Simulation summary

| Formula | Symmetry | System | Functional | Remark | Result |
|---|---|---|---|---|---|
| a-InGaZnO4 (cooling rate 270 K/ps) | - | Ga atom (neighbours O at 1.82, 1.84, 1.85 and 1.87 Å; nearest metal In at 2.99 Å), pristine, quenched model 3 | LAK ΔSCF on r2SCAN geometries | not checked against measurements; a learned potential made the glass | Ga 2p binding energy relative to the average for gallium in the defect-free film -0.12 eV |
| amorphous Ga2O3 | - | Ga atom (with a share of the trapped electrons; neighbours O at 1.88, 1.98 and 2.04 Å; nearest metal Ga at 2.63 Å; 1.52 Å from the defect) at an O vacancy (charge 0; the missing O was bonded to 3 Ga; nearest metals Ga at 1.5 Å, Ga at 1.6 Å, Ga at 2.5 Å, Ga at 3.3 Å and Ga at 3.3 Å) | HSE06 ΔSCF on r2SCAN geometries | not checked against measurements; a learned potential made the glass | Ga 2p binding energy relative to the average for gallium in the defect-free film -0.44 eV |
| amorphous In-Ga-Zn oxide (In:Ga:Zn = 1:4:1) | - | Ga atom (neighbours O at 1.79, 1.83, 1.88 and 1.90 Å; nearest metal Ga at 2.91 Å; 2.97 Å from the defect) at interstitial H (charge +1; as a hydroxyl; nearest metals Ga at 2.4 Å, Ga at 2.6 Å, In at 2.6 Å, Ga at 2.8 Å and Ga at 2.9 Å) | HSE06 ΔSCF on r2SCAN geometries | not checked against measurements; a learned potential made the glass; includes a lasting rearrangement of the glass; without the cell's charged background, about 0.2 eV higher per unit of positive charge | Ga 2p binding energy relative to the average for gallium in the defect-free film 0.48 eV |
| a-In–Ga–Zn–O with cation ratio In:Ga:Zn = 1:1:2 | - | metal with a share of the trapped electrons at an O vacancy (charge 0) | LAK ΔSCF on r2SCAN geometries | not checked against measurements; a learned potential made the glass; some sites include a lasting rearrangement of the glass | Ga 2p BE shift vs. the defect-free film's Ga mean (average of 14 Ga sites) -0.37 eV; lowest Ga 2p binding energy shift among 14 Ga sites with respect to the Ga average in the defect-free film -0.80 eV; shift in Ga 2p core-electron binding energy (ΔCEBE) from the Ga average of the film without defects, maximum of 14 gallium sites 0.11 eV; 1-standard-deviation spread of the Ga 2p XPS chemical shift over the 14 sites at which that atom is gallium 0.27 eV |
| wurtzite GaN | P63mc, No. 186 | nitrogen-site antimony, charge 0, atom: Ga with 3 N at 1.94 Å and 1 Sb at 2.37 Å, 2.4 Å from the defect | HSE06 ΔSCF on r2SCAN geometries | such values missed their lab check, which had only other elements | Ga 2p core-level binding energy shift from the defect-free crystal -0.16 eV |
| a-In–Ga–Zn–O with cation ratio In:Ga:Zn = 1:3:2 | - | Ga atom (neighbours O at 1.86, 1.93, 1.96 and 2.06 Å; H at 1.76 and 2.15 Å; nearest metal Zn at 2.86 Å; 1.76 Å from the defect) at an O vacancy holding two H (charge 0; as two H on metals; the missing O was bonded to 2 In and 1 Ga; nearest metals In at 1.8 Å, Ga at 1.8 Å, In at 2.3 Å, Ga at 3.1 Å and Ga at 3.2 Å) | r2SCAN ΔSCF | not checked against measurements; a learned potential made the glass | Ga 2p binding energy relative to the average for gallium in the defect-free film 0.46 eV |
| a-In–Ga–Zn–O with cation ratio In:Ga:Zn = 2:1:3 | - | Ga atom (neighbours O at 1.86, 1.90, 1.92, 2.03 and 2.05 Å; nearest metal Zn at 2.70 Å; 3.94 Å from the defect) at interstitial H (charge +1; as a hydroxyl; nearest metals Zn at 2.5 Å, In at 2.7 Å, In at 2.7 Å, In at 2.7 Å and Zn at 2.9 Å) | HSE06 ΔSCF on r2SCAN geometries | not checked against measurements; a learned potential made the glass; includes a lasting rearrangement of the glass; without the cell's charged background, about 0.2 eV higher per unit of positive charge | Ga 2p binding energy relative to the average for gallium in the defect-free film 0.12 eV |
| amorphous indium-gallium oxide (3:1 In:Ga) | - | metal with a share of the trapped electrons at an O vacancy (charge 0) | r2SCAN ΔSCF | not checked against measurements; a learned potential made the glass; some sites may ionize in a larger cell | Ga 2p BE shift vs. the defect-free film's Ga mean (average of 9 Ga sites) -0.45 eV; lowest Ga 2p binding energy shift among 9 Ga sites with respect to the Ga average in the defect-free film -0.91 eV; shift in Ga 2p core-electron binding energy (ΔCEBE) from the Ga average of the film without defects, maximum of 9 gallium sites -0.14 eV; 1-standard-deviation spread of the Ga 2p XPS chemical shift over the 9 sites at which that atom is gallium 0.24 eV |
| amorphous gallium-zinc oxide (1:2 Ga:Zn) | - | Ga atom (neighbours O at 1.83, 1.84 and 1.84 Å; H at 1.68 Å; nearest metal Zn at 3.01 Å; 1.68 Å from the defect) at an O vacancy holding one H (charge -1; as H on metal; the missing O was bonded to 2 Ga and 1 Zn; nearest metals Zn at 1.6 Å, Ga at 1.8 Å, Zn at 3.0 Å, Ga at 3.2 Å and Zn at 3.3 Å) | r2SCAN ΔSCF | not checked against measurements; a learned potential made the glass; metals trap two of the electrons, and in HSE06 such forms are almost never as stable as charge +1; without the cell's charged background, about 0.2 eV higher per unit of positive charge | Ga 2p binding energy relative to the average for gallium in the defect-free film 0.67 eV |
| a-In–Ga–Zn–O with cation ratio In:Ga:Zn = 1:3:6 | - | Ga atom (neighbours O at 1.81, 1.84, 1.86 and 1.86 Å; nearest metal Zn at 2.89 Å), pristine, quenched model 1 | r2SCAN ΔSCF | not checked against measurements; a learned potential made the glass | Ga 2p binding energy relative to the average for gallium in the defect-free film -0.35 eV |
| amorphous indium-gallium oxide (1:1 In:Ga) | - | Ga atom (with a share of the trapped electrons; neighbours O at 1.88, 1.88 and 1.88 Å; nearest metal In at 2.97 Å; 1.67 Å from the defect) at an O vacancy (charge 0; the missing O was bonded to 2 In and 1 Ga; nearest metals Ga at 1.7 Å, In at 1.9 Å, In at 2.0 Å, Ga at 3.7 Å and In at 3.7 Å) | LAK ΔSCF on r2SCAN geometries | not checked against measurements; a learned potential made the glass; the structure isn't a minimum in HSE06 | Ga 2p binding energy relative to the average for gallium in the defect-free film -0.40 eV |
| amorphous HfO2 on amorphous InGaZnO4 | - | Ga atom (bonded to 3 O at 1.91 to 2.00 Å and 1 In at 2.96 Å; 1.6 Å from the defect's centre; 6.6 Å into the amorphous InGaZnO4 from the interface) at an O vacancy (charge 0; 6.5 Å into the amorphous InGaZnO4 from the interface) in a stack | PBEsol ΔSCF on HSE06 geometries | atoms' shifts narrowly missed their lab check; one small model of the interface | EB(Ga 2p, with defect) − EB(Ga 2p, same atom without defect) -0.42 eV; initial-state Ga 2p binding energy shift relative to the same atom in the defect-free structure 0.28 eV; final-state component of the Ga 2p CLS vs. the same atom in the defect-free cell -0.70 eV |
| a-Al2O3/a-InGaZnO4 stack | - | Ga atom (bonded to 5 O at 1.87 to 2.03 Å; 5.6 Å into the amorphous InGaZnO4 from the interface) in a stack | HSE06 ΔSCF | atoms' shifts narrowly missed their lab check; one small model of the interface | Ga 2p CLS vs. mean BE inside a-InGaZnO4 -0.06 eV |
| amorphous In-Ga-Zn oxide (In:Ga:Zn = 3:2:1) | - | Ga atom (with a share of the trapped electrons; neighbours O at 1.85, 1.89 and 1.92 Å; nearest metal In at 2.69 Å; 1.4 Å from the defect) at an O vacancy (charge 0; the missing O was bonded to 3 In and 1 Ga; nearest metals Ga at 1.4 Å, In at 1.8 Å, In at 2.3 Å, In at 2.9 Å and Ga at 3.7 Å) | LAK ΔSCF on r2SCAN geometries | not checked against measurements; a learned potential made the glass; the structure isn't a minimum in HSE06 | Ga 2p binding energy relative to the average for gallium in the defect-free film -0.55 eV |
| a-In–Ga–Zn–O with cation ratio In:Ga:Zn = 1:2:1 | - | Ga atom (with a share of the trapped electrons; neighbours O at 1.86, 1.87 and 1.87 Å; nearest metal Ga at 2.58 Å; 1.6 Å from the defect) at an O vacancy (charge 0; the missing O was bonded to 2 Ga and 1 Zn; nearest metals Ga at 1.5 Å, Ga at 1.6 Å, Zn at 2.1 Å, Zn at 3.4 Å and Ga at 3.5 Å) | HSE06 ΔSCF on r2SCAN geometries | not checked against measurements; a learned potential made the glass | Ga 2p binding energy relative to the average for gallium in the defect-free film -0.45 eV |
| a-In–Ga–Zn–O with cation ratio In:Ga:Zn = 1:1:4 | - | Ga atom (neighbours O at 1.80, 1.80, 1.82 and 1.92 Å; nearest metal Zn at 2.91 Å; 2.46 Å from the defect) at interstitial H (charge +1; as a hydroxyl; nearest metals Ga at 2.5 Å, Zn at 2.5 Å, Zn at 2.5 Å, Zn at 2.6 Å and Zn at 2.9 Å) | HSE06 ΔSCF on r2SCAN geometries | not checked against measurements; a learned potential made the glass; without the cell's charged background, about 0.2 eV higher per unit of positive charge | Ga 2p binding energy relative to the average for gallium in the defect-free film 0.12 eV |